gaseous Ru(CO)(CNMe), name: carbonyl(methyl isocyanide)ruthenium | G0W0@ωB97X-D3(BJ)//ωB97X-D3(BJ) (remark: not checked against measurements; a ground state's spin is unsure) | ionization energy of occupied level 7, counted from the highest, degenerate levels grouped: 14.3 eV | ionization energy of occupied level 8, counted from the highest, degenerate levels grouped: 14.4 eV | ionization energy of occupied level 9, counted from the highest, degenerate levels grouped: 14.7 eV | ionization energy of occupied level 10, counted from the highest, degenerate levels grouped: 15.8 eV | ionization energy of occupied level 11, counted from the highest, degenerate levels grouped: 17.6 eV | ionization energy of occupied level 12, counted from the highest, degenerate levels grouped: 17.9 eV
gaseous VMe, name: methylvanadium | G0W0@ωB97X-D3(BJ)//ωB97X-D3(BJ) (remark: not checked against measurements) | ionization energy of occupied level 7, counted from the highest, degenerate levels grouped: 20.7 eV
gaseous ZrF4(py), name: tetrafluoro(pyridine)zirconium | G0W0@ωB97X-D3(BJ)//ωB97X-D3(BJ) (remark: not checked against measurements) | ionization energy of occupied level 7, counted from the highest, degenerate levels grouped: 14.2 eV | ionization energy of occupied level 8, counted from the highest, degenerate levels grouped: 14.7 eV | ionization energy of occupied level 9, counted from the highest, degenerate levels grouped: 15.1 eV | ionization energy of occupied level 10, counted from the highest, degenerate levels grouped: 15.1 eV | ionization energy of occupied level 11, counted from the highest, degenerate levels grouped: 15.4 eV | ionization energy of occupied level 12, counted from the highest, degenerate levels grouped: 15.7 eV
gaseous ReO2Me, name: methyldioxorhenium | G0W0@ωB97X-D3(BJ)//ωB97X-D3(BJ) (remark: not checked against measurements) | ionization energy of occupied level 7, counted from the highest, degenerate levels grouped: 14.5 eV | ionization energy of occupied level 8, counted from the highest, degenerate levels grouped: 15.1 eV | ionization energy of occupied level 9, counted from the highest, degenerate levels grouped: 15.9 eV | ionization energy of occupied level 10, counted from the highest, degenerate levels grouped: 23.5 eV | ionization energy of occupied level 11, counted from the highest, degenerate levels grouped: 28.5 eV | ionization energy of occupied level 12, counted from the highest, degenerate levels grouped: 29.3 eV
gaseous TiCl3(OH), name: trichloro(hydroxo)titanium | G0W0@ωB97X-D3(BJ)//ωB97X-D3(BJ) (remark: not checked against measurements) | ionization energy of occupied level 7, counted from the highest, degenerate levels grouped: 13.8 eV | ionization energy of occupied level 8, counted from the highest, degenerate levels grouped: 18.2 eV | ionization energy of occupied level 9, counted from the highest, degenerate levels grouped: 24.7 eV | ionization energy of occupied level 10, counted from the highest, degenerate levels grouped: 31.5 eV
gaseous SeO(OH)2, name: dihydroxooxoselenium | G0W0@ωB97X-D3(BJ)//ωB97X-D3(BJ) | ionization energy of occupied level 7, counted from the highest, degenerate levels grouped: 15.8 eV | ionization energy of occupied level 8, counted from the highest, degenerate levels grouped: 17.2 eV | ionization energy of occupied level 9, counted from the highest, degenerate levels grouped: 18.4 eV
gaseous AlH(OMe), name: hydrido(methoxo)aluminium | G0W0@ωB97X-D3(BJ)//ωB97X-D3(BJ) (remark: not checked against measurements) | ionization energy of occupied level 7, counted from the highest, degenerate levels grouped: 16.4 eV | ionization energy of occupied level 8, counted from the highest, degenerate levels grouped: 22.4 eV | ionization energy of occupied level 9, counted from the highest, degenerate levels grouped: 30.6 eV
gaseous Zr(CH2SiMe3)Cl3, name: trichloro(trimethylsilylmethyl)zirconium | G0W0@ωB97X-D3(BJ)//ωB97X-D3(BJ) (remark: not checked against measurements) | ionization energy of occupied level 7, counted from the highest, degenerate levels grouped: 13.0 eV | ionization energy of occupied level 8, counted from the highest, degenerate levels grouped: 13.3 eV | ionization energy of occupied level 9, counted from the highest, degenerate levels grouped: 13.8 eV | ionization energy of occupied level 10, counted from the highest, degenerate levels grouped: 14.1 eV | ionization energy of occupied level 11, counted from the highest, degenerate levels grouped: 14.5 eV | ionization energy of occupied level 12, counted from the highest, degenerate levels grouped: 14.8 eV
gaseous Zr(SiH3)(NMe2)3, name: tris(dimethylamido)(silyl)zirconium | G0W0@ωB97X-D3(BJ)//ωB97X-D3(BJ) (remark: not checked against measurements) | ionization energy of occupied level 7, counted from the highest, degenerate levels grouped: 14.0 eV | ionization energy of occupied level 8, counted from the highest, degenerate levels grouped: 15.2 eV | ionization energy of occupied level 9, counted from the highest, degenerate levels grouped: 15.5 eV | ionization energy of occupied level 10, counted from the highest, degenerate levels grouped: 15.6 eV | ionization energy of occupied level 11, counted from the highest, degenerate levels grouped: 16.1 eV | ionization energy of occupied level 12, counted from the highest, degenerate levels grouped: 16.3 eV
gaseous GaCl(NMe2), name: chloro(dimethylamido)gallium | G0W0@ωB97X-D3(BJ)//ωB97X-D3(BJ) (remark: not checked against measurements) | ionization energy of occupied level 7, counted from the highest, degenerate levels grouped: 13.4 eV | ionization energy of occupied level 8, counted from the highest, degenerate levels grouped: 13.7 eV | ionization energy of occupied level 9, counted from the highest, degenerate levels grouped: 14.1 eV | ionization energy of occupied level 10, counted from the highest, degenerate levels grouped: 14.2 eV | ionization energy of occupied level 11, counted from the highest, degenerate levels grouped: 15.4 eV | ionization energy of occupied level 12, counted from the highest, degenerate levels grouped: 15.7 eV
gaseous MoH(CO)3, name: tricarbonylhydridomolybdenum | G0W0@ωB97X-D3(BJ)//ωB97X-D3(BJ) (remark: not checked against measurements) | ionization energy of occupied level 7, counted from the highest, degenerate levels grouped: 15.2 eV | ionization energy of occupied level 8, counted from the highest, degenerate levels grouped: 15.4 eV | ionization energy of occupied level 9, counted from the highest, degenerate levels grouped: 15.7 eV | ionization energy of occupied level 10, counted from the highest, degenerate levels grouped: 16.1 eV | ionization energy of occupied level 11, counted from the highest, degenerate levels grouped: 18.5 eV | ionization energy of occupied level 12, counted from the highest, degenerate levels grouped: 18.9 eV
gaseous Zr(tBu)Cl3, name: (tert-butyl)trichlorozirconium | G0W0@ωB97X-D3(BJ)//ωB97X-D3(BJ) (remark: not checked against measurements) | ionization energy of occupied level 7, counted from the highest, degenerate levels grouped: 13.7 eV | ionization energy of occupied level 8, counted from the highest, degenerate levels grouped: 14.2 eV | ionization energy of occupied level 9, counted from the highest, degenerate levels grouped: 15.5 eV | ionization energy of occupied level 10, counted from the highest, degenerate levels grouped: 15.9 eV | ionization energy of occupied level 11, counted from the highest, degenerate levels grouped: 18.3 eV | ionization energy of occupied level 12, counted from the highest, degenerate levels grouped: 22.7 eV
gaseous VOCl3, name: trichlorooxovanadium | G0W0@ωB97X-D3(BJ)//ωB97X-D3(BJ) (remark: not checked against measurements) | ionization energy of occupied level 7, counted from the highest, degenerate levels grouped: 14.9 eV | ionization energy of occupied level 8, counted from the highest, degenerate levels grouped: 14.9 eV | ionization energy of occupied level 9, counted from the highest, degenerate levels grouped: 25.5 eV | ionization energy of occupied level 10, counted from the highest, degenerate levels grouped: 29.4 eV
gaseous SiCl3(dmp), name: trichloro(3-dimethylaminopropyl)silane | G0W0@ωB97X-D3(BJ)//ωB97X-D3(BJ) | ionization energy of occupied level 7, counted from the highest, degenerate levels grouped: 12.4 eV | ionization energy of occupied level 8, counted from the highest, degenerate levels grouped: 13.2 eV | ionization energy of occupied level 9, counted from the highest, degenerate levels grouped: 13.7 eV | ionization energy of occupied level 10, counted from the highest, degenerate levels grouped: 14.2 eV | ionization energy of occupied level 11, counted from the highest, degenerate levels grouped: 14.2 eV | ionization energy of occupied level 12, counted from the highest, degenerate levels grouped: 14.9 eV
gaseous V(SH)3, name: tris(sulfanyl)vanadium | G0W0@ωB97X-D3(BJ)//ωB97X-D3(BJ) (remark: not checked against measurements) | ionization energy of occupied level 7, counted from the highest, degenerate levels grouped: 10.3 eV | ionization energy of occupied level 8, counted from the highest, degenerate levels grouped: 10.5 eV | ionization energy of occupied level 9, counted from the highest, degenerate levels grouped: 10.8 eV | ionization energy of occupied level 10, counted from the highest, degenerate levels grouped: 11.0 eV | ionization energy of occupied level 11, counted from the highest, degenerate levels grouped: 11.1 eV | ionization energy of occupied level 12, counted from the highest, degenerate levels grouped: 11.6 eV
gaseous BiCl2, name: bismuth dichloride | G0W0@ωB97X-D3(BJ)//ωB97X-D3(BJ) (remark: not checked against measurements) | ionization energy of occupied level 7, counted from the highest, degenerate levels grouped: 18.6 eV | ionization energy of occupied level 8, counted from the highest, degenerate levels grouped: 19.4 eV | ionization energy of occupied level 9, counted from the highest, degenerate levels grouped: 24.4 eV | ionization energy of occupied level 10, counted from the highest, degenerate levels grouped: 25.1 eV
gaseous 4-MeOC6H4NH2, name: 4-methoxyaniline | G0W0@ωB97X-D3(BJ)//ωB97X-D3(BJ) | ionization energy of occupied level 7, counted from the highest, degenerate levels grouped: 13.2 eV | ionization energy of occupied level 8, counted from the highest, degenerate levels grouped: 13.4 eV | ionization energy of occupied level 9, counted from the highest, degenerate levels grouped: 14.0 eV | ionization energy of occupied level 10, counted from the highest, degenerate levels grouped: 14.4 eV | ionization energy of occupied level 11, counted from the highest, degenerate levels grouped: 15.2 eV | ionization energy of occupied level 12, counted from the highest, degenerate levels grouped: 15.7 eV
gaseous GeClBr3, name: tribromochlorogermane | G0W0@ωB97X-D3(BJ)//ωB97X-D3(BJ) (remark: not checked against measurements) | ionization energy of occupied level 7, counted from the highest, degenerate levels grouped: 24.8 eV | ionization energy of occupied level 8, counted from the highest, degenerate levels grouped: 26.2 eV
gaseous YOF, name: fluorooxoyttrium | G0W0@ωB97X-D3(BJ)//ωB97X-D3(BJ) (remark: not checked against measurements) | ionization energy of occupied level 7, counted from the highest, degenerate levels grouped: 32.7 eV | ionization energy of occupied level 8, counted from the highest, degenerate levels grouped: 34.5 eV
gaseous B(SiH3)Cl2, name: dichloro(silyl)borane | G0W0@ωB97X-D3(BJ)//ωB97X-D3(BJ) | ionization energy of occupied level 7, counted from the highest, degenerate levels grouped: 17.0 eV | ionization energy of occupied level 8, counted from the highest, degenerate levels grouped: 18.8 eV
gaseous Si(NMe2)2, name: bis(dimethylamido)silicon | G0W0@ωB97X-D3(BJ)//ωB97X-D3(BJ) | ionization energy of occupied level 7, counted from the highest, degenerate levels grouped: 14.9 eV | ionization energy of occupied level 8, counted from the highest, degenerate levels grouped: 15.5 eV | ionization energy of occupied level 9, counted from the highest, degenerate levels grouped: 15.6 eV | ionization energy of occupied level 10, counted from the highest, degenerate levels grouped: 16.0 eV | ionization energy of occupied level 11, counted from the highest, degenerate levels grouped: 17.2 eV
gaseous WOBr3, name: tribromooxotungsten | G0W0@ωB97X-D3(BJ)//ωB97X-D3(BJ) (remark: not checked against measurements) | ionization energy of occupied level 7, counted from the highest, degenerate levels grouped: 12.4 eV | ionization energy of occupied level 8, counted from the highest, degenerate levels grouped: 12.8 eV | ionization energy of occupied level 9, counted from the highest, degenerate levels grouped: 13.0 eV | ionization energy of occupied level 10, counted from the highest, degenerate levels grouped: 13.7 eV | ionization energy of occupied level 11, counted from the highest, degenerate levels grouped: 14.3 eV | ionization energy of occupied level 12, counted from the highest, degenerate levels grouped: 14.4 eV
gaseous Ta(iPr)Cl4, name: tetrachloro(isopropyl)tantalum | G0W0@ωB97X-D3(BJ)//ωB97X-D3(BJ) (remark: not checked against measurements) | ionization energy of occupied level 7, counted from the highest, degenerate levels grouped: 13.0 eV | ionization energy of occupied level 8, counted from the highest, degenerate levels grouped: 13.1 eV | ionization energy of occupied level 9, counted from the highest, degenerate levels grouped: 13.5 eV | ionization energy of occupied level 10, counted from the highest, degenerate levels grouped: 13.7 eV | ionization energy of occupied level 11, counted from the highest, degenerate levels grouped: 14.1 eV | ionization energy of occupied level 12, counted from the highest, degenerate levels grouped: 14.5 eV
gaseous OsI3, name: osmium triiodide | G0W0@ωB97X-D3(BJ)//ωB97X-D3(BJ) (remark: not checked against measurements) | ionization energy of occupied level 7, counted from the highest, degenerate levels grouped: 9.8 eV | ionization energy of occupied level 8, counted from the highest, degenerate levels grouped: 10.0 eV | ionization energy of occupied level 9, counted from the highest, degenerate levels grouped: 10.3 eV | ionization energy of occupied level 10, counted from the highest, degenerate levels grouped: 10.5 eV | ionization energy of occupied level 11, counted from the highest, degenerate levels grouped: 10.6 eV | ionization energy of occupied level 12, counted from the highest, degenerate levels grouped: 10.8 eV